Simulation summary

Nd on Mg's site in Mg2PN3 (Cmc21) was studied in r²SCAN with HSE06 band edges, where its 300 K emission peak width (FWHM) for capture of a VBM hole by the 0 charge state equals 0.63 eV.
Within r²SCAN+rVV10 with HSE06 band edges, Te vacancy in BiSb3Te6 (R-3m) (site 18h at 0.16 0.84 0.12) (remark: further charges may be stable) is found to have a zero-phonon line for hole capture in charge state +1 of 0.29 eV, a reorganization energy for hole capture by the q = +1 defect of 0.19 eV, a mean energy of the phonons coupled to hole capture by a centre of charge +1 of 12 meV, a Huang–Rhys factor S (lower bound, hole capture, q = +1) of 16.2 and a classical nonradiative hole-trapping barrier (defect charge +1 before capture) of 0.01 eV.
Within DD-RSH-CAM, Li on Sr's site in Aurivillius-phase SrBi2Ta2O9 (Cmc21) is found to have a charge-state transition level (+/0) referenced to the VBM of 1.04 eV, a donor ionization energy (+/0) of 3.51 eV, an acceptor ionization energy (0/-) of 1.24 eV and a charge-state transition level (0/-) under the CBM of 3.31 eV.
The (20-1) surface of HfAu4In (C2/m) (ending in half a plane of Au2In over HfAu2) was studied in r²SCAN, where its surface energy equals 1.35 J/m2.